DFT results

With r2SCAN meta-GGA, we obtain for Ni8In (I4/mmm) a density of states within about 0.2 eV of the Fermi energy of 1.177 states/eV per atom, a spin polarization near EF of -68.22 % and a maximum local spin moment of 0.613 Bohr magnetons.
With DFT (PBEsol), we obtain for a neutral P vacancy in Y3PO3 (P-1) (28-atom cell) a net spin magnetic moment per cell of 0.998 Bohr magnetons and a maximum local spin moment of 0.033 Bohr magnetons.
With PET-OMat-S (machine-learned potential), we obtain for V12MoWMn2 (I4/mmm) an atomic volume of 13.3 A^3/atom.
Calculations on a neutral gallium vacancy (site 4 of 7) in Ga7PAs6 (Cm) (42-atom cell, from the pure elements) with PET-OMat-S (machine-learned potential) yield an E_f of 2.86 eV.